Si(111), with one OH on each top Si atom, band of the bend of OH bonded to Si (mixed with the motion of the slab's own bonds; 9 modes per cell), 1.2 nm² cell | rev-vdW-DF2 (remark: not checked against measurements; an idealized termination) | infrared intensity per cell for polarization perpendicular to the surface: 290 km/mol
hydroxylated α-cristobalite SiO2(101) (single silanols, 4.9 OH/nm²), band of the O-H stretch of OH bonded to Mo (one mode per cell) at the reacting site after the step O-MoCl4* + H2O + H2O → O-MoCl3(OH)* + HCl + H2O (earlier: MoCl5 binds at O-H and loses Cl as HCl), 1.6 nm² cell | rev-vdW-DF2 (remark: not checked against measurements; the product may have lower forms) | infrared intensity per cell for polarization perpendicular to the surface: 7.9 km/mol
hydroxyl-terminated monoclinic HfO2(-111) with 2.3 terminal and 2.3 bridged OH per nm², band of the antisymmetric Hf-O stretch of O bonded to three Hf (mixed with the skeletal bend at Hf bonded to seven O; antisymmetric Hf-O stretch of O bonded to two Hf; one mode per cell) at the reacting site after the step (O)2HfCl2* + H2O → (O)2HfCl(OH)* + HCl (earlier: HfCl4 binds at O-H and loses Cl as HCl, then the grafted group loses Cl as HCl to another O-H), 1.3 nm² cell | r2SCAN+rVV10 (remark: not checked against measurements; the product may have lower forms) | infrared intensity per cell for polarization perpendicular to the surface: 220 km/mol
β-Si3N4(0001) with 6.0 NH2 and 6.0 NH per nm², band of the wag of NH2 bonded to Hf and Si (mixed with the twist of NH2 bonded to Hf and Si; the higher in wavenumber of 2 such; one mode per cell) at the reacting site after the step N-HfCl3* + NH3 → N-HfCl2(NH2)* + HCl (earlier: HfCl4 binds at N-H and loses Cl as HCl), 1.5 nm² cell | rev-vdW-DF2 (remark: not checked against measurements; the product may have lower forms) | infrared intensity per cell for polarization perpendicular to the surface: 15 km/mol
hydroxylated α-Al2O3(0001), with 15.3 bridging OH per nm², band of the Si-O stretch of O bonded to two Al and Si (mixed with the skeletal bend at Si bonded to three C and O; one mode per cell) at the reacting site after the step O-H* + SiMe3(NMe2) → O-SiMe3* + HNMe2, 1.4 nm² cell | PBEsol (remark: not checked against measurements; the product may have lower forms) | infrared intensity per cell for polarization perpendicular to the surface: 180 km/mol
hydroxylated m-ZrO2(-111) surface at a bridging OH coverage of 4.5 nm⁻², band of the antisymmetric Si-C stretch of CH3 bonded to Si (mixed with the rock of CH3 bonded to Si; one mode per cell) at the reacting site after the step O-H* + SiMe3(NMe2) → O-SiMe3* + HNMe2, 1.3 nm² cell | PBEsol (remark: not checked against measurements; the product may have lower forms) | infrared intensity per cell for polarization perpendicular to the surface: 0.1 km/mol
otherwise H-covered 4H-SiC(000-1) with bilayer steps, band of the Si-H stretch of SiH3 bonded to Si (the lower in wavenumber of 2 such; one mode per cell) at the reacting site after the step SiH4(g) → SiH3* + H* (at an atom of a step's edge and the lower terrace's nearest (bare Si and bare C); with very narrow terraces), 2.6 nm² cell | rev-vdW-DF2 (remark: not checked against measurements; the product may have lower forms) | infrared intensity per cell for polarization perpendicular to the surface: 49 km/mol